Compound & Space group & Functional & Atomic volume [Å3/atom] \\
\hline
AgCd$_{30}$CmTe$_{24}$S$_8$ & Cm & r2SCAN+rVV10 & 31.9 \\